First-principles data

At the DFT (r2SCAN) level, a H–La defect pair (H_i–La_Hf) in polar orthorhombic HfO2 (Pca2_1) (charge 0, C1 symmetry, local vibrational mode: the highest of 2, mainly a stretch of O-H) shows a change in harmonic wavenumber upon deuteration at the defect's H site of -978.9 cm-1, a H/D wavenumber ratio in the harmonic approximation on deuteration of the defect of 1.376 and a ¹⁶O → ¹⁸O isotope shift of the harmonic frequency for an O atom 0.97 Å from the defect H atom of -11.0 cm-1.
At the DFT (r2SCAN) level, an O–Si defect pair (O_i–Si_Hf) in ordered Hf0.5Zr0.5O2 (Pc) (polar orthorhombic phase, Hf and Zr in alternate (001) planes, charge +2, at a 4-fold site of O, C1 symmetry, local vibrational mode: the 3rd highest of 5, mainly a stretch of O-O) (remark: its lab check passed, but had no case like this) shows a harmonic wavenumber shift Δν̃ of the doubly ¹⁸O-labeled defect relative to the ¹⁶O/¹⁶O defect of -24.7 cm-1 and an isotopic shift in harmonic frequency on substituting ¹⁸O for ¹⁶O at a site 1.47 Å from the defect's O of -24.6 cm-1.
At the DFT (r2SCAN) level, a Si–Ge defect pair (SiY–GeY) in cubic Y2O3 (Ia-3) (charge -2, C1 symmetry, local vibrational mode: the 2nd highest of 3, mainly a stretch of O-Si) (remark: its lab check passed, but had no case like this) shows an isotopic shift Δν in the harmonic approximation (³⁰Si relative to ²⁸Si at the Si atom of the defect) of -9.3 cm-1 and a ¹⁶O → ¹⁸O isotope shift of the harmonic frequency for an O atom 1.69 Å from the defect Si atom of -19.8 cm-1.
At the DFT (r2SCAN) level, a H–N defect pair (H_i–N_O) in quartz-type GeO2 (charge 0, C1 symmetry, local vibrational mode: the 2nd highest of 3, a bend or wag of H across its bond to N) shows an isotopic shift in harmonic frequency on replacing the defect's ¹⁴N with ¹⁵N of -5.9 cm-1.
According to DFT (r2SCAN), a Si–Al defect pair (SiGa–AlGa) in β-Ga2O3 (C2/m) (charge +1, at a 6-fold site of Ga and a 4-fold site of Ga, Cs symmetry, local vibrational mode: the 2nd highest of 4) (remark: its lab check passed, but had no case like this) has an isotopic shift Δν in the harmonic approximation (³⁰Si relative to ²⁸Si at the Si atom of the defect) of -11.7 cm-1.
According to DFT (r2SCAN), a Re–N defect pair (ReMo–NS) in 2H-MoS2 (2H polytype, at the measured lattice, charge 0, Cs symmetry, local vibrational mode: the 3rd highest of 4) has an isotopic shift in harmonic frequency on replacing the defect's ¹⁴N with ¹⁵N of -17.1 cm-1.
At the DFT (r2SCAN) level, C on P's site next to C on P's site in zinc-blende InP (F-43m) (charge +2, Cs symmetry, local vibrational mode: the 3rd highest of 5, in a phonon gap) (remark: its lab check passed, but had no case like this; less sure, as it changed much with one k-point) shows a harmonic isotopic shift Δν of the doubly labelled ¹³C₂ defect relative to the ¹²C₂ defect of -7.6 cm-1.
According to DFT (r2SCAN), O on As's site next to interstitial H in zinc-blende AlAs (F-43m) (charge +2, Cs symmetry, local vibrational mode: the 4th highest of 7) has a change in harmonic wavenumber upon deuteration at the defect's H site of -6.5 cm-1, a H/D wavenumber ratio in the harmonic approximation on deuteration of the defect of 1.014 and a harmonic wavenumber shift Δν on substituting ¹⁸O for ¹⁶O at the defect's oxygen site of -18.0 cm-1.